First-principles data

Q: What does RPBE//rev-vdW-DF2 give for HCOOH(ads) → COOH(ads) + H(ads) on Ru(10-15) with 1.2 nm⁻² of preadsorbed 2,4-dimethylpentadienyl (1.69 nm² cell, dmpd: 2,4-dimethylpentadienyl) (remark: the clean surface was searched harder than the layer; the clean surface's cell may differ in width; the clean surface's value is doubtful)?
A: The transition-state energy relative to that on the clean surface, both referenced to the gas phase is 0.17 eV.

Q: What does rev-vdW-DF2 give for the reaction Si3H8* → SiH3SiH2* + SiH3* on Co/Si-terminated CoSi(100) precovered with 3.2 Me-amd per nm² (1.56 nm² cell, Me-amd: N,N'-dimethylacetamidinate) (remark: this method missed its lab check on clean surfaces' barriers; the layer has a lower arrangement that the search missed; the barrier may be far too high, as the path may not begin at the reactant's lowest pose; the barrier may be too low, as DFT didn't follow the whole path; the clean surface's cell may differ in width)?
A: The transition-state energy relative to that on the clean surface, both referenced to the gas phase is 4.00 eV.

Q: What does r2SCAN+rVV10//rev-vdW-DF2 give for the reaction MoBr4* + Si* → MoBr3* + SiBr* on Si-terminated Mo3Si(110) precovered with 8.9 Si per nm² (1.35 nm² cell) (remark: the same calculation in rev-vdW-DF2 missed its lab check on clean surfaces' barriers; only an estimate, as no saddle converged)?
A: The transition-state energy relative to that on the clean surface, both referenced to the gas phase is 1.40 eV.

Task: estimate the RPBE//rev-vdW-DF2 result for the surface reaction MoOF4_ads → MoOF3_ads + F_ads on Mo(110) with 10.7 × 10¹⁴ cm⁻² of preadsorbed CO (lateral cell area: 1.12 nm²) (remark: it binds differently on the clean surface).
Answer: transition-state energy relative to that on the clean surface, both referenced to the gas phase 3.08 eV

Q: What does r2SCAN+rVV10//rev-vdW-DF2 give for the elementary step SiH4* → SiH3* + H* on the Si termination of TaSi2(10-12) at 17.7 nm⁻² Ta precoverage (lateral cell area: 1.53 nm²) (remark: the same calculation in rev-vdW-DF2 missed its lab check on clean surfaces' barriers; the layer has a lower arrangement that the search missed; the clean surface's value is doubtful)?
A: The transition-state energy relative to that on the clean surface, both referenced to the gas phase is -2.30 eV.

Task: estimate the RPBE//rev-vdW-DF2 result for the elementary step SiH3N(CH3)2* → SiH2N(CH3)2* + H* on the Si termination of NiSi2(111) at 8.7 nm⁻² Cl precoverage (lateral cell area: 1.15 nm²) (remark: the surface itself rearranges; the layer rearranges into a higher form than its reference, and a lower one may exist; it binds differently on the clean surface).
Answer: transition-state energy relative to that on the clean surface, both referenced to the gas phase 2.01 eV

Q: What does optB88-vdW//rev-vdW-DF2 give for the reaction Rh(C2H4)2(acac)* → Rh(C2H4)(acac)* + C2H4* on Rh(111) precovered with 10.2 H per nm² (1.57 nm² cell, acac: acetylacetonate) (remark: the same calculation in rev-vdW-DF2 missed its lab check on clean surfaces' barriers; DFT didn't follow the whole path; the clean surface's value is doubtful; it binds differently on the clean surface)?
A: The transition-state energy relative to that on the clean surface, both referenced to the gas phase is 0.39 eV.

Task: estimate the RPBE//rev-vdW-DF2 result for the reaction Ir(MeCp)(cod)* → Ir(cyclo[CCH2CH2CHCHCH2CH2CH])(MeCp)* + H* on Ir(111) precovered with 5.0 O per nm² (1.61 nm² cell, cod: 1,5-cyclooctadiene) (remark: the clean surface's cell may differ in width; the clean surface's value is doubtful).
Answer: transition-state energy relative to that on the clean surface, both referenced to the gas phase -0.44 eV